With r2SCAN, we obtain for Hf5Al2C3 in R-3m, rhombohedral (at 8 GPa) a density of states within about 0.2 eV of the Fermi level of 0.256 states/eV per atom.

Calculations on Ga3InP4 in Cm, monoclinic with PBE0@PBE yield a calculated smallest direct gap of 2.332 eV.